Calculated properties

At the PBEsol on HSE06 geometries level, a substitutional Co dopant in carbon (C) in Fd3̄m (charge -1, spin 1, about C3v symmetry, nucleus: C with 4 C at 1.52 to 1.56 Å, 2.49 Å from the atom with the most spin, mean of 3 alike) shows an isotropic ¹³C hyperfine coupling constant of -3.87 MHz, a b(¹³C) (where A∥ = a + 2b) of 0.63 MHz and a spin density integrated over the atom's Voronoi cell of 0.000 electrons.
At the hybrid DFT (HSE06) level, a defect pair of substitutional Sc on the Si site and a vacancy on the C sublattice in 4H-silicon carbide (4H polytype, charge 0, spin 1/2, on the hexagonal site of C and the quasi-cubic site of Si, about Cs symmetry, nucleus: C with 4 Si at 1.87 to 1.90 Å, 4.9 Å from the atom with the most spin, mean of 2 alike) shows an isotropic ¹³C hyperfine coupling constant of 19.4 MHz, a b(¹³C) (where A∥ = a + 2b) of 2.86 MHz, a spin density integrated over the atom's Voronoi cell of 0.032 electrons, a s contribution to the site's PAW-sphere spin magnetisation of 0.003 electrons and a p-orbital spin population in the atom's PAW sphere of 0.013 electrons.